Computed values

| compound | system | theory | remark | electrostatic potential step ΔV at path length s = 0.34 Å (upper minus lower vacuum) [V] | electrostatic potential step ΔV at path length s = 0.68 Å (upper minus lower vacuum) [V] | electrostatic potential step ΔV at path length s = 1.02 Å (upper minus lower vacuum) [V] | electrostatic potential step ΔV at path length s = 1.35 Å (upper minus lower vacuum) [V] | electrostatic potential step ΔV at path length s = 1.67 Å (upper minus lower vacuum) [V] | electrostatic potential step ΔV at path length s = 1.96 Å (upper minus lower vacuum) [V] |
|---|---|---|---|---|---|---|---|---|---|
| 2D Ga2S3 monolayer of the α-In2Se3 structure type | at -1% biaxial strain, uniform polarization reversal at fixed lattice, starting with the fourfold metal below and sixfold above, s is the path length over all atoms | r2SCAN+rVV10 | not checked against measurements | -1.57 | -1.39 | -1.10 | -0.72 | -0.33 | 0.01 |